Calculated properties

Formula & Symmetry & Functional & Result \\
\hline
Au2 Cu3 Zn4 & C2/m & r2SCAN & shear modulus 33.0 GPa; Young's modulus 91.6 GPa; Poisson's ratio σ 0.39; ρ 11.3 g/cm3; hydrostatic bulk modulus 137 GPa; universal elastic anisotropy (A$_{U}$) 3.1 \\
Ca2CoF6 & P21/c & r2SCAN+U & fully spin-polarised energy range at the top of the valence band 0.75 eV; CBM offset between the two spin channels 1.19 eV \\
Au5 Ba2 Ga4 & Fmmm & r2SCAN & Drude plasma energy ħΩ_p 4.39 eV; rms Fermi velocity ⟨v_F²⟩^(1/2) 6.43 ×10⁵ m/s; λ × ρ$_{0}$ 17.1 ×10⁻¹⁶ Ω m²; smallest principal plasma frequency 3.39 eV; highest plasma frequency ω$_{p}$ in any direction 5.32 eV; resistivity × MFP along the best axis 12.8 ×10⁻¹⁶ Ω m² \\
Ir1 Pd5 & P$\bar{6}$m2 & r2SCAN & net spin moment 0.40 μ_B/atom \\
CaInGaF6 & P312 & r2SCAN & number of electrons in occupied 5s states per In atom 1.9; occupied In 5s band center relative to the valence band maximum -0.91 eV; number of electrons in occupied 5p states per In atom 0.3; occupied In 5p band center relative to the valence band maximum -4.13 eV; number of electrons in occupied 4s states per Ga atom 0.4; occupied Ga 4s band center relative to the valence band maximum -7.22 eV \\
Ce2 Cu1 K1 S4 & Cmcm & r2SCAN & formation energy per atom -1.91 eV per atom \\
Li4 S8 Sm1 Y3 & R$\bar{3}$m & r2SCAN shifted to the HSE06 gap & n(0) 2.32; ε$_{∞}$ 5.39; refractive index at 589 nm 2.44; long-wavelength Δn 0.090; 589 nm birefringence 0.109; reciprocal dispersive power 15 \\
La2 O4 Pd1 & P4/ncc & r2SCAN & VB1–VB2 splitting 0.00 eV \\